Simulation summary

OH-terminated amorphous HfO2 (6.7 OH nm⁻²), HfCl4 adsorbed on a full inhibitor layer of octylphosphonic acid (bound by OctPO3H2 + OH* → PC8H17O3* + H* + H2O; 5.0 per nm²), 1.19 nm² slab cell, gas phase at 10 Pa; transition-state theory on r2SCAN+rVV10 (remark: not checked against measurements; one patch of a glass that a learned potential made; the reference layer relaxed to a lower form; with estimated vibrations); base-10 logarithm of the equilibrium fractional coverage of the intact adsorbate at 250 °C, without reactions -9.9